Simulation summary

formula  case  theory  remark  result
reaction H2* + Cl* → HCl* + H* on Si-terminated PtSi(011) (axes b < a < c) precovered with 6.3 Cl per nm²  1.58 nm² cell  harmonic transition-state theory on rev-vdW-DF2  this method missed its lab check on clean surfaces' barriers; the layer rearranges into a higher form than its reference, and a lower one may exist  log10 of the forward rate constant in s⁻¹ (200 °C, per site at unit coverages) 1.7; log10 of the forward rate constant in s⁻¹ (300 °C, per site at unit coverages) 3.0; log10 of the forward rate constant in s⁻¹ (400 °C, per site at unit coverages) 3.8
reaction IrCp(CO)2* → IrCp(CO)* + CO* on Ir(211) precovered with 7.7 NH per nm²  1.82 nm² cell  harmonic transition-state theory on RPBE//rev-vdW-DF2  may be too fast, as any rise to the separated fragments isn't counted  log10 of the forward rate constant in s⁻¹ (200 °C) 5.4; log10 of the forward rate constant in s⁻¹ (300 °C) 6.7; log10 of the forward rate constant in s⁻¹ (400 °C) 7.7; log10 of the reaction probability per collision from the gas (300 °C, if the layer doesn't block it) -11.3
Zr(CH3CH(CH2)CH3)I3* → ZrI3* + CH3CH(CH2)CH3* on the Al-terminated D0_23-ZrAl3(110) surface  -  harmonic transition-state theory on RPBE//rev-vdW-DF2  close to its periodic image, so may depend on the cell's size  log10 of the forward rate constant in s⁻¹ (200 °C) 8.6; log10 of the forward rate constant in s⁻¹ (300 °C) 9.4; log10 of the forward rate constant in s⁻¹ (400 °C) 9.9; log10 of the backward rate constant in s⁻¹ (300 °C, per site at unit coverages) 5.9
Ni(CH2CHCH2)2(a) + H(a) → Ni(CH2CHCH2)(a) + CH3CHCH2(a) on NiAl(100) (Al-terminated)  -  harmonic transition-state theory on rev-vdW-DF2  this method missed its lab check on barriers; only an estimate, as no saddle converged  log10 of the forward rate constant in s⁻¹ (200 °C, per site at unit coverages) 2.7; log10 of the forward rate constant in s⁻¹ (300 °C, per site at unit coverages) 4.7; log10 of the forward rate constant in s⁻¹ (400 °C, per site at unit coverages) 6.2; log10 of the backward rate constant in s⁻¹ (300 °C, per site at unit coverages) -1.9
SiH3SiH_ad → SiH3_ad + SiH_ad on ZrSi2(021) (Si-term., c < a < b)  -  harmonic transition-state theory on r²SCAN+rVV10//rev-vdW-DF2  the same calculation in rev-vdW-DF2 missed its lab check on barriers; a bond is so stretched that an adsorbate may be little more than its pieces; the barrier may be far too high, as the path may not begin at the reactant's lowest pose; the path may not begin at the reactant's pose  log10 of the forward rate constant in s⁻¹ (200 °C) 7.4; log10 of the forward rate constant in s⁻¹ (300 °C) 8.4; log10 of the forward rate constant in s⁻¹ (400 °C) 9.1
conversion of adsorbed NH2 and adsorbed oxygen into adsorbed NH and adsorbed OH on Al/Ru-terminated RuAl(110)  -  harmonic transition-state theory on r²SCAN+rVV10//rev-vdW-DF2  the same calculation in rev-vdW-DF2 missed its lab check on barriers; the slab's lower magnetic state isn't used  log10 of the forward rate constant in s⁻¹ (200 °C, per site at unit coverages) 4.6; log10 of the forward rate constant in s⁻¹ (300 °C, per site at unit coverages) 6.0; log10 of the forward rate constant in s⁻¹ (400 °C, per site at unit coverages) 7.1; log10 of the backward rate constant in s⁻¹ (300 °C, per site at unit coverages) 6.0
the reaction [CH3][N]1[Si]2[N]([CH3])[C]12[CH3]* → cyclo[C(CH3)(NCH3)N(CH3)Si]* on Ni(111)  -  harmonic transition-state theory on r²SCAN+rVV10//rev-vdW-DF2  the same calculation in rev-vdW-DF2 missed its lab check on barriers; further bonds break past the saddle  log10 of the forward rate constant in s⁻¹ (200 °C) 3.8; log10 of the forward rate constant in s⁻¹ (300 °C) 4.9; log10 of the forward rate constant in s⁻¹ (400 °C) 5.8
dissociation of adsorbed Al(CH3)2Cl into adsorbed Al(CH3)Cl and CH3 on mixed Al/Co-terminated CoAl(110) precovered with 14.3 aluminum atoms per nm²  0.91 nm² cell  harmonic transition-state theory on rev-vdW-DF2  this method missed its lab check on clean surfaces' barriers; it may split as it lands; may be too fast, as any rise to the separated fragments isn't counted  log10 of the forward rate constant in s⁻¹ (200 °C) 12.5; log10 of the forward rate constant in s⁻¹ (300 °C) 12.7; log10 of the forward rate constant in s⁻¹ (400 °C) 12.8
the reaction CH3C(CH)O* → CH3CO* + CH* on Pt(111)  -  harmonic transition-state theory on rev-vdW-DF2  this method missed its lab check on barriers  log10 of the forward rate constant in s⁻¹ (200 °C) 4.8; log10 of the forward rate constant in s⁻¹ (300 °C) 6.2; log10 of the forward rate constant in s⁻¹ (400 °C) 7.1; log10 of the backward rate constant in s⁻¹ (300 °C, per site at unit coverages) 0.3
surface reaction SiH3N(CH3)2* → SiH2N(CH3)2* + H* on silicon-terminated CoSi2(111) precovered with 0.7 iPr-dad/nm²  1.49 nm² cell, iPr-dad: 1,4-diisopropyl-1,4-diazabutadiene  harmonic transition-state theory on r²SCAN+rVV10//rev-vdW-DF2  the same calculation in rev-vdW-DF2 missed its lab check on clean surfaces' barriers; it may split as it lands; the saddle is mainly another motion than the bond's breaking; may be too fast, as any rise to the separated fragments isn't counted  log10 of the forward rate constant in s⁻¹ (200 °C) 7.4; log10 of the forward rate constant in s⁻¹ (300 °C) 8.3; log10 of the forward rate constant in s⁻¹ (400 °C) 8.9
Ru(acac)3* → Ru(acac)2* + acac* on Si-precovered Ru(0001) (12.6 Si/nm²)  1.59 nm² cell, acac: acetylacetonate  harmonic transition-state theory on optB88-vdW//rev-vdW-DF2  the same calculation in rev-vdW-DF2 missed its lab check on clean surfaces' barriers; the surface itself rearranges; an adsorbed state may be short-lived; the layer has a lower arrangement that the search missed; the search may have missed a lower arrangement of the layer; the path may rise further; only an estimate, as no saddle converged; may be too fast, as any rise to the separated fragments isn't counted  log10 of the forward rate constant in s⁻¹ (200 °C) 6.5; log10 of the forward rate constant in s⁻¹ (300 °C) 7.4; log10 of the forward rate constant in s⁻¹ (400 °C) 8.1
Cl loss from Si2Cl6* to give SiCl2SiCl3* and Cl* on the Si-terminated (110) facet of Mo3Si already carrying 14.8 F adatoms per nm²  1.35 nm² cell  harmonic transition-state theory on r²SCAN+rVV10//rev-vdW-DF2  the same calculation in rev-vdW-DF2 missed its lab check on clean surfaces' barriers; the surface itself rearranges; the layer rearranges into a lower form than its reference; the layer has a lower arrangement that the search missed; counts from the reactant's rearranged layer; the top may be too high, as its layer is in a higher form than the reactant's; may include a further rebuilding of the surface; a lower path may have been missed; may be too fast, as any rise to the separated fragments isn't counted  log10 of the forward rate constant in s⁻¹ (200 °C) -13.0; log10 of the forward rate constant in s⁻¹ (300 °C) -8.7; log10 of the forward rate constant in s⁻¹ (400 °C) -5.7
the reaction Si(CH3)(CHCH2)* → SiCH3* + CH2CH* on Al/Cu-terminated θ-CuAl2(101)  -  harmonic transition-state theory on rev-vdW-DF2  this method missed its lab check on barriers; the surface itself rearranges  log10 of the forward rate constant in s⁻¹ (200 °C) 6.8; log10 of the forward rate constant in s⁻¹ (300 °C) 8.0; log10 of the forward rate constant in s⁻¹ (400 °C) 8.8; log10 of the backward rate constant in s⁻¹ (300 °C, per site at unit coverages) 6.4
the reaction Ni(CH2CHCH2)(Cp)* → Ni(cyclo[CCHCHCHCH])(CH2CHCH2)* + H* on Ni-terminated δ-Ni2Si(100) (axes b < a < c) precovered with 1.9 CH2CHCH2 per nm²  1.05 nm² cell  harmonic transition-state theory on optB88-vdW//rev-vdW-DF2  the same calculation in rev-vdW-DF2 missed its lab check on clean surfaces' barriers; the layer rearranges into a higher form than its reference, and a lower one may exist; an adsorbate's ring lies on the surface, and has nearly left its metal; the barrier may be too high, as the path starts above the reactants' lowest state; may be too fast, as any rise to the separated fragments isn't counted  log10 of the forward rate constant in s⁻¹ (200 °C) 2.1; log10 of the forward rate constant in s⁻¹ (300 °C) 4.1; log10 of the forward rate constant in s⁻¹ (400 °C) 5.6
AlH(CH3)2* → AlH(CH3)* + CH3* on Ta-precovered, Al-terminated Al3Ta(110) (17.9 Ta/nm²)  1.4 nm² cell  harmonic transition-state theory on RPBE//rev-vdW-DF2  it may split as it lands; the barrier may be too high, as the path starts above the reactants' lowest state; further bonds break past the saddle  log10 of the forward rate constant in s⁻¹ (200 °C) 10.7; log10 of the forward rate constant in s⁻¹ (300 °C) 11.1; log10 of the forward rate constant in s⁻¹ (400 °C) 11.4
reaction Rh(MeCp)(chd)* + O* → Rh(cyclo[C(CH2)CHCHCHCH])(chd)* + OH* on Rh(211) precovered with 7.9 O per nm²  1.78 nm² cell, chd: 1,3-cyclohexadiene  harmonic transition-state theory on RPBE//rev-vdW-DF2  the layer rearranges into a higher form than its reference, and a lower one may exist; an adsorbate's ring lies on the surface, and has nearly left its metal; may be too fast, as any rise to the separated fragments isn't counted  log10 of the forward rate constant in s⁻¹ (200 °C, per site at unit coverages) 4.6; log10 of the forward rate constant in s⁻¹ (300 °C, per site at unit coverages) 6.0; log10 of the forward rate constant in s⁻¹ (400 °C, per site at unit coverages) 7.1
reaction Ru(Me-amd)2(CO)2* → Ru(Me-amd)2(CO)* + CO* on Ru/Si-terminated CsCl-type RuSi(110)  Me-amd: N,N'-dimethylacetamidinate  harmonic transition-state theory on optB88-vdW//rev-vdW-DF2  the same calculation in rev-vdW-DF2 missed its lab check on barriers; the barrier may be too low, as DFT didn't follow the whole path  log10 of the forward rate constant in s⁻¹ (200 °C) 12.3; log10 of the forward rate constant in s⁻¹ (300 °C) 12.3; log10 of the forward rate constant in s⁻¹ (400 °C) 12.4; log10 of the backward rate constant in s⁻¹ (300 °C, per site at unit coverages) -6.5; log10 of the reaction probability per collision from the gas (300 °C) 0.0
elementary step AlH(CH3)I* → AlHI* + CH3* over Al/Cu-terminated η2-CuAl(001) with lattice axes ordered b < c < a  -  harmonic transition-state theory on RPBE//rev-vdW-DF2  -  log10 of the forward rate constant in s⁻¹ (200 °C) 4.5; log10 of the forward rate constant in s⁻¹ (300 °C) 5.9; log10 of the forward rate constant in s⁻¹ (400 °C) 6.9; log10 of the backward rate constant in s⁻¹ (300 °C, per site at unit coverages) 7.5; log10 of the reaction probability per collision from the gas (300 °C) -0.2
reaction MoH2(EtCp)2* → MoH2(cyclo[C(CHCH3)CHCHCHCH])(EtCp)* + H* on Mo(110)  -  harmonic transition-state theory on rev-vdW-DF2  this method missed its lab check on barriers; an adsorbate's ring lies on the surface, and has nearly left its metal; it probably has a faster way to split  log10 of the forward rate constant in s⁻¹ (200 °C) 10.7; log10 of the forward rate constant in s⁻¹ (300 °C) 11.0; log10 of the forward rate constant in s⁻¹ (400 °C) 11.3; log10 of the backward rate constant in s⁻¹ (300 °C, per site at unit coverages) 4.0
elementary reaction MoOCl4* → MoCl4* + O* on Si-terminated MoSi2(112) (tetragonal phase) at a preadsorbed Si coverage of 16.9 nm⁻²  1.24 nm² cell  harmonic transition-state theory on optB88-vdW//rev-vdW-DF2  the same calculation in rev-vdW-DF2 missed its lab check on clean surfaces' barriers; the surface itself rearranges; the layer rearranges into a lower form than its reference; the layer has a lower arrangement that the search missed; counts from the reactant's rearranged layer; only an estimate, as no saddle converged  log10 of the forward rate constant in s⁻¹ (200 °C) 10.3; log10 of the forward rate constant in s⁻¹ (300 °C) 10.7; log10 of the forward rate constant in s⁻¹ (400 °C) 11.0; log10 of the backward rate constant in s⁻¹ (300 °C, per site at unit coverages) -2.7
elementary step Rh(PF3)* → PF3* + Rh* on an Al/Rh-terminated RhAl(110) slab carrying 4.0 preadsorbed Al(CH3) per nm²  1.01 nm² cell  harmonic transition-state theory on r²SCAN+rVV10//rev-vdW-DF2  the same calculation in rev-vdW-DF2 missed its lab check on clean surfaces' barriers  log10 of the forward rate constant in s⁻¹ (200 °C) 2.5; log10 of the forward rate constant in s⁻¹ (300 °C) 4.4; log10 of the forward rate constant in s⁻¹ (400 °C) 5.7; log10 of the backward rate constant in s⁻¹ (300 °C, per site at unit coverages) 1.7
surface reaction SiCl3CH2CHCH2(a) → CH2CHCH2(a) + SiCl3(a) on NiSi(010) terminated by both Ni and Si atoms (cell with b < a < c)  -  harmonic transition-state theory on r²SCAN+rVV10//rev-vdW-DF2  the same calculation in rev-vdW-DF2 missed its lab check on barriers; DFT didn't follow the whole path  log10 of the forward rate constant in s⁻¹ (200 °C) 2.3; log10 of the forward rate constant in s⁻¹ (300 °C) 4.0; log10 of the forward rate constant in s⁻¹ (400 °C) 5.2; log10 of the backward rate constant in s⁻¹ (300 °C, per site at unit coverages) 0.5; log10 of the reaction probability per collision from the gas (300 °C) 0.0
reaction HfCp2* → Hf(Cp)* + (Cp)* on Si-terminated HfSi(210) (axes b < c < a)  -  harmonic transition-state theory on optB88-vdW//rev-vdW-DF2  the same calculation in rev-vdW-DF2 missed its lab check on barriers; DFT didn't follow the whole path  log10 of the forward rate constant in s⁻¹ (200 °C) 7.2; log10 of the forward rate constant in s⁻¹ (300 °C) 8.3; log10 of the forward rate constant in s⁻¹ (400 °C) 9.1; log10 of the backward rate constant in s⁻¹ (300 °C, per site at unit coverages) 5.5
SiH4* + I* → SiH3* + HI* at the Si-terminated (10-12) facet of NbSi2 with 5.2 I per nm² already preadsorbed  1.53 nm² cell  harmonic transition-state theory on rev-vdW-DF2  this method missed its lab check on clean surfaces' barriers; the layer rearranges into a higher form than its reference, and a lower one may exist; the barrier may be too high, as the path starts above the reactants' lowest state  log10 of the forward rate constant in s⁻¹ (200 °C, per site at unit coverages) -10.7; log10 of the forward rate constant in s⁻¹ (300 °C, per site at unit coverages) -6.6; log10 of the forward rate constant in s⁻¹ (400 °C, per site at unit coverages) -3.6